a free-standing (110) film of 4 cation layers cut from tetragonal (P42/nmc) Hf0.5Zr0.5O2, indexed on a 3.6 × 3.6 × 5.2 Å cell, Hf and Zr in alternate planes, in-plane lattice relaxed, with areas as cut, bare, held to its symmetry / HSE06 on r2SCAN+rVV10 geometries (remark: this method missed its lab check; keeps its phase only while its symmetry is held; the k-mesh can miss a band edge) / ionisation energy (from the bulk band edge, mean of both faces) 9.11 eV
F_O in amorphous In-Ga-Zn-O (In:Ga:Zn = 1:1:2), site-averaged (n = 4), host O bonded to 2 Ga and 1 Zn before substitution / HSE06 hybrid DFT (remark: a learned potential made the glass; not checked against measurements; some of its traps are shallow in r2SCAN, and may ionise in a larger cell) / transition level below conduction band (+1/-1) -0.66 eV
p(2×1)-O/Mo(110) (0.5 ML, threefold hollow), O atom (bonded to Ru) of intact adsorbed RuO4, 0.89 nm⁻² coverage / r2SCAN on r2SCAN+rVV10 geometries (remark: partly dissociated, with a bond stretched by over 18%; at best metastable, as a reacted form is lower; a bond of the surface opens) / Bader charge of O (ground state) -0.57 e / Bader charge of O (with the core hole, counting its charge) -0.48 e / adsorbate's gain of Bader electrons with the core hole (which overstates the charge transfer) 0.97
sinoite (disilicon dinitride oxide), (F_{O}–O_{N}) defect complex, global-minimum configuration found for each charge state / HSE06 hybrid DFT (remark: not checked against measurements) / lowest principal value of the elastic dipole (positive if it expands the crystal) (charge 0) -11.9 eV / middle principal value of the elastic dipole (positive if it expands the crystal) (charge 0) -5.9 eV / highest principal value of the elastic dipole (positive if it expands the crystal) (charge 0) 6.5 eV
gas-phase dissociative electron attachment e⁻ + Sn(tBu)(NMe2)2 → Sn(NMe2)2 + tBu⁻ / ωB97M-V//ωB97X-D3(BJ) (remark: not checked against measurements) / thermochemical threshold energy at 0 K 0.72 eV
gaseous GeH2(iBu), name: dihydrido(isobutyl)germanium / binary-encounter-Bethe (BEB) theory on Hartree-Fock orbitals with an ωB97M-V threshold (remark: not checked against measurements) / peak total electron-impact ionization cross section 15.0 Å² / electron energy at the peak of the ionization cross section 69 eV
gaseous SiCl2(NH2), name: amidodichlorosilicon / ωB97M-V//ωB97X-D3(BJ) / change in the cation's energy on relaxing from the neutral's geometry -1.32 eV / change in the anion's energy on relaxing from the neutral's geometry -1.11 eV
single hydrogen atom at an oxygen vacancy site in amorphous In-Ga-Zn oxide, cation ratio In:Ga:Zn = 1:1:4, averaged over sites, Fermi level at E_C, chemical potentials from ½O2 and ½H2 / DD-PBE0 (remark: a learned potential made the glass; not checked against measurements) / formation energy (charge +1) 3.57 eV
CO adsorbed on hydroxylated hexagonal La2O3(0001), with 10.0 OH per nm², coverage 0.83 per nm², intact / ωB97M-V//r2SCAN+rVV10 (remark: not checked against measurements; one of several forms of this termination; the surface is metastable, as it has a lower form) / adsorption energy (negative if bound) -0.26 eV
W in Im-3m, O migration by the interstitial mechanism, path: the lowest for long-range travel / DFT (PBEsol) (remark: this method missed its lab check) / lowest principal value of the saddle's elastic dipole less the ground state's orientation average (positive if it expands the crystal) -10.0 eV / middle principal value of the saddle's elastic dipole less the ground state's orientation average (positive if it expands the crystal) -1.8 eV / highest principal value of the saddle's elastic dipole less the ground state's orientation average (positive if it expands the crystal) 8.7 eV
low-density a-InGaZnO4 (ρ = 5.53 g/cm³), O atom (bonded to 1 Ga and 2 Zn; to 1 Ga and 3 Zn without the defect; 3.59 Å from the defect) at interstitial H (charge -1; as H on metal; nearest metals Zn at 1.6 Å, Zn at 1.7 Å, In at 2.3 Å, Ga at 3.3 Å and Zn at 3.5 Å) / LAK on r2SCAN geometries (remark: such values missed their lab check; a learned potential made the glass; usually not the lowest form at this charge) / quadrupole coupling C_Q of ¹⁷O 3.41 MHz
the reaction HCOOH* → COOH* + H* on Ru(0001) precovered with 1.9 (EtCp) per nm², 1.59 nm² cell / harmonic transition-state theory on RPBE//rev-vdW-DF2 / log10 of the forward rate constant in s⁻¹ (200 °C) 4.7 / log10 of the forward rate constant in s⁻¹ (300 °C) 6.1 / log10 of the forward rate constant in s⁻¹ (400 °C) 7.1 / log10 of the backward rate constant in s⁻¹ (300 °C, per site at unit coverages) 1.2